Simulation summary

Compound  Space group  Case  Theory  Remark  Result
half-Heusler SnRhNb  -  -  r2SCAN  -  maximum phonon frequency 263 cm^-1; frequency of the uppermost LO branch as q → 0 263 cm^-1; average phonon frequency ⟨ω⟩ 174 cm^-1; Debye temperature θD from the average phonon frequency 333 K; widest phononic band gap 0 cm^-1; ZPVE 32.3 meV atom⁻¹
CsMnS3  P-1  -  r²SCAN+rVV10  -  mean on-site force constant Φii of Cs 30 N/m; mean on-site force constant Φii of Mn 205 N/m; mean on-site force constant Φii of S 110 N/m
GeV3O9  Cc, no. 9  -  r²SCAN+U  -  distance between the nearest vanadium and oxygen atoms 1.68 Å; distance between the nearest germanium and oxygen atoms 1.86 Å
SrLiB3S6  Cc, no. 9  free carriers (electrons)  HSE06+SOC  -  maximum PF/τ at room temperature 7.5 ×10¹⁰ W/(m K² s); maximum PF/τ at 600 K 6.8 ×10¹⁰ W/(m K² s); maximum PF/τ at 900 K 6.5 ×10¹⁰ W/(m K² s)
V2ZnO6  Pbcn, no. 60  at 300 K  r2SCAN  -  phonon frequency below which 50% of the heat is carried for a grain size of 100 nm 83 cm^-1; phonon frequency below which 90% of the heat is carried for a grain size of 100 nm 317 cm^-1
Pr4NS3Cl3  P63mc, no. 186  -  r2SCAN  without LO-TO splitting  ω_max(Γ) 511 cm^-1
MgMo2O10P2  P-1, no. 2  -  r²SCAN+U  -  specific heat capacity at constant volume cV (T = 298 K) 0.568 J/g·K
NiNa2O2  Cmc21, no. 36  -  r²SCAN+U  -  maximum longitudinal piezoelectric stress coefficient 0.20 C/m2; maximum d33 over all directions 10.5 pC/N; largest shear component of the piezoelectric strain tensor 23.4 pC/N; unsigned hydrostatic piezo coefficient dh 0.8 pC/N; largest longitudinal piezoelectric voltage constant 144 mV m/N; max. coupling kt² 0.6 %